With r2SCAN, we obtain for the recoil ejection of Cl from the surface of hydroxylated α-Al2O3(0001), with 15.3 bridging OH per nm², then modified (OH replaced by Cl: 0.7 per nm²) (momentum imparted along the outward normal to the topmost atom, Cl, held to the surface by 1 Cl-Al bond, 1.37 nm² surface cell at 0 K) (remark: not checked against measurements) a neutral Cl removal energy at frozen geometry of 5.30 eV.

With RPBE on r2SCAN geometries, we obtain for the recoil ejection of MoF from the surface of F/Mo(100) at a coverage of 2.5 atoms/nm² (kick along the outward normal to the group MoF as a whole with ligands that it shared with its neighbours, which has 9 Mo-Mo and 1 F-Mo bonds to the surface and whose Mo lies 1.67 Å below the highest atom, 0.79 nm² cell at 0 K) (remark: the same calculation in r2SCAN missed its lab check on differences between elements' cohesive energies) a ΔE for removal of neutral MoF to infinity (all atoms frozen) of 6.78 eV.

With PBEsol on r2SCAN geometries, we obtain for the recoil ejection of O from the surface of bare bixbyite In2O3(111) (primary knock-on atom O in the topmost position, 3 O–In bonds to the slab, directed along the normal toward vacuum, 1.78 nm² cell, 0 K) (remark: not checked against measurements; not converged with the k-mesh) a neutral O removal energy at frozen geometry of 6.04 eV.

With PBEsol on r2SCAN geometries, we obtain for the recoil ejection of Ni from the surface of bare NiSi(010), in the setting Pnma, whose b is the shortest axis (0 K, 1.13 nm² cell, Ni kicked outward along the normal, 3 Ni-Ni and 4 Ni-Si bonds to the surface, 0.03 Å below the topmost atom) (remark: not checked against measurements) a neutral Ni removal energy at frozen geometry of 6.79 eV.